Calculated properties

When P(Ga) in zinc-blende GaAs in F4̄3m (net spin 1 μB at charge +1 and 0 μB at charge 0, in a metastable form at charge 0) is calculated with DD-r2SCAN (remark: the same atoms are lower as another defect), the transition level above valence band (+1/0) is 0.97 eV and the transition level below conduction band (+1/0) is 0.38 eV. When F on O's site next to a vacancy of O in monoclinic HfO2 in P21/c (on the O site with 3 Hf neighbours at a mean 2.08 Å and the O site with 3 Hf neighbours at a mean 2.08 Å, net spin 1 μB at charge +2 and 0 μB at charge +1, in a metastable form at charge +1) is calculated with HISS (remark: the pair isn't bound at some charges; this method missed its lab check), the transition level above valence band (+2/+1) is 4.56 eV and the transition level below conduction band (+2/+1) is 2.02 eV. We ran r2SCAN with HSE06 band edges on Er(Si) in beta-Si₃N₄ (remark: the host's gap may be too narrow; this method missed its lab check; 4f levels left out) and found that its transition level above valence band (0/-1) is 0.81 eV and its transition level below conduction band (0/-1) is 4.96 eV. We ran HSE06 + a hydrogenic model with r2SCAN's band mass on Mgᵢ in wurtzite InN in P6₃mc (remark: an unsure finite-size correction; a lower state may be missing; this method missed its lab check) and found that its transition level above valence band (+2/+1) is 0.66 eV, its transition level below conduction band (+2/+1) is 0.02 eV, its transition level above valence band (+1/0) is 0.68 eV and its transition level below conduction band (+1/0) is 0.00 eV. When Pd on Si's site in zinc-blende GeSi in F-43m is calculated with r2SCAN with HSE06 band edges (remark: less sure for a partly filled d or f shell), the transition level above valence band (0/-1) is 0.80 eV and the transition level below conduction band (0/-1) is 0.30 eV. We ran r2SCAN with HSE06 band edges on Ni(Al) in ordered Ga₀.₁₂₅Al₀.₈₇₅N in Cm (an ordered alloy, on the 2a site with 4 N neighbours at a mean 1.90 Å) (remark: less sure for a partly filled d or f shell; a charge may not be stable; the host's gap may be too narrow; this method missed its lab check) and found that its transition level above valence band (+2/+1) is 0.07 eV and its transition level below conduction band (+2/+1) is 5.15 eV. We ran HSE06 on r2SCAN geometries on Ba dissolved interstitially in amorphous silicon nitride SiN:H with 20% H (mean over cells' lowest sites) (remark: not checked against measurements; the glass is a bond-switching model; the guest binds to a flaw of the glass in some cells) and found that its transition level above valence band (+2/0) is 2.44 eV. We ran r2SCAN on Pt(Si)-Zn(Si) in diamond cubic Si (net spin 0 μB at charge 0 and 1 μB at charge -1) (remark: this method missed its lab check) and found that its transition level above valence band (0/-1) is 0.74 eV and its transition level below conduction band (0/-1) is 0.04 eV. When F(Te) in monoclinic As₂Te₃ (on the 4i site with 3 As neighbours at a mean 2.82 Å) is calculated with r2SCAN+rVV10 with HSE06 band edges (remark: spin-orbit coupling matters here, and is left out; this method missed its lab check), the transition level above valence band (+1/-1) is 0.54 eV and the transition level below conduction band (+1/-1) is 0.22 eV. We ran rev-vdW-DF2 on Sb at the Ge site of monolayer GeS in its puckered, phosphorene-type phase (free-standing) (remark: an unsure charge correction; such values missed their lab check) and found that its transition level above valence band (-1/-2) is 2.59 eV, its transition level below conduction band (-1/-2) is -0.94 eV and its transition level relative to the vacuum level (-1/-2) is -2.56 eV. When interstitial Sb in amorphous Si₃N₄ (mean over cells' lowest sites) is calculated with PBEsol on r2SCAN geometries (remark: not checked against measurements; a learned potential made the glass; the guest binds to a flaw of the glass in some cells), the transition level above valence band (+3/+1) is 0.71 eV and the transition level above valence band (+1/-1) is 1.67 eV. When Au(C) in cubic diamond (C) is calculated with DD-RSH-CAM (remark: spin-orbit coupling matters here, and is left out; less sure for a partly filled d or f shell), the transition level above valence band (-1/-2) is 4.78 eV and the transition level below conduction band (-1/-2) is 0.78 eV. We ran r2SCAN with HSE06 band edges on Sb on Ca's site in CaF2 in Fm-3m (remark: the host's gap may be too narrow) and found that its transition level above valence band (+1/-1) is 6.81 eV, its transition level below conduction band (+1/-1) is 2.64 eV, its transition level above valence band (-1/-2) is 7.33 eV and its transition level below conduction band (-1/-2) is 2.11 eV. We ran r2SCAN+rVV10 on Ga-substitutional Se in freestanding ML GaSe (remark: such values missed their lab check) and found that its transition level above valence band (+1/0) is 0.15 eV, its transition level below conduction band (+1/0) is 2.44 eV, its transition level relative to the vacuum level (+1/0) is -5.93 eV, its transition level above valence band (0/-1) is 0.98 eV, its transition level below conduction band (0/-1) is 1.61 eV and its transition level relative to the vacuum level (0/-1) is -5.10 eV. We ran r2SCAN with HSE06 band edges on Crᵢ in ferroelectric LiNbO₃ in R3c (remark: a lower state may be missing; less sure for a partly filled d or f shell; an unsure finite-size correction; the host's gap is unsure; the guest may have taken a host atom's site) and found that its transition level above valence band (+4/+3) is 1.83 eV and its transition level below conduction band (+4/+3) is 3.20 eV. When interstitial W in α-AlF3 in R-3c is calculated with DD-RSH-CAM (remark: a lower state may be missing; spin-orbit coupling matters here, and is left out; less sure for a partly filled d or f shell; a charge may not be stable; the host's gap may be too wide; this method missed its lab check), the transition level above valence band (+2/+1) is 10.04 eV, the transition level below conduction band (+2/+1) is 5.48 eV, the transition level above valence band (-2/-3) is 14.33 eV, the transition level below conduction band (-2/-3) is 1.19 eV, the transition level above valence band (-3/-4) is 14.55 eV and the transition level below conduction band (-3/-4) is 0.96 eV. When interstitial Pt in hexagonal La2O3 in P-3m1 is calculated with r2SCAN with HSE06 band edges (remark: a lower state may be missing; spin-orbit coupling matters here, and is left out; less sure for a partly filled d or f shell; r2SCAN misplaces the host's 4f levels; the host's gap may be too narrow), the transition level above valence band (+2/0) is 2.37 eV and the transition level below conduction band (+2/0) is 2.91 eV. We ran HSE06 on r2SCAN geometries on an extra Rh atom in hydrogenated amorphous silicon carbide (SiC:H) with 42% H (mean over cells' lowest sites) (remark: not checked against measurements; the glass is a bond-switching model; charge or spin leaves the guest in some cells) and found that its transition level above valence band (+1/0) is 1.37 eV and its transition level above valence band (0/-1) is 1.69 eV. When F(O)-V(Mg) in periclase (MgO) (in its lowest form at each charge) is calculated with HSEsol (remark: not checked against measurements), the transition level above valence band (+1/0) is 0.25 eV, the pressure coefficient of the transition level's height above the valence band (+1/0) is -3 meV/GPa and the pressure coefficient of the transition level's depth below the conduction band (+1/0) is 66 meV/GPa. When Oᵢ in bixbyite In₂O₃ (net spin 1 μB at charge -1 and 0 μB at charge -2) is calculated with r2SCAN (remark: one charge is never the lowest (negative U); this method missed its lab check), the transition level above valence band (-1/-2) is 1.44 eV and the transition level below conduction band (-1/-2) is 0.23 eV. When P(Sr) in cubic SrTiO₃ in Pm3̄m is calculated with r2SCAN with HSE06 band edges (remark: the host's gap is unsure), the transition level above valence band (+3/+1) is 2.48 eV and the transition level below conduction band (+3/+1) is 0.85 eV. We ran r2SCAN+rVV10+SOC on substitutional Cr on the Hf site in freestanding 1T-HfS₂ monolayer (remark: depends on the cell's size; one charge is never the lowest in HSE06 (negative U); such values missed their lab check) and found that its transition level above valence band (+1/0) is -0.63 eV, its transition level below conduction band (+1/0) is 2.19 eV and its transition level relative to the vacuum level (+1/0) is -7.27 eV. When Ruᵢ in rutile GeO₂ in P4₂/mnm is calculated with r2SCAN with HSE06 band edges + a polaron self-interaction correction (remark: a lower state may be missing; less sure for a partly filled d or f shell; the host's gap may be too narrow), the transition level above valence band (+2/+1) is 3.43 eV and the transition level below conduction band (+2/+1) is 0.32 eV. We ran DD-RSH-CAM on interstitial Ru in wurtzite BeO in P63mc (remark: a lower state may be missing; less sure for a partly filled d or f shell; the carriers may be the host's own; a charge may not be stable; the host's gap may be too wide; this method missed its lab check) and found that its transition level above valence band (+4/+3) is 1.55 eV and its transition level below conduction band (+4/+3) is 10.13 eV.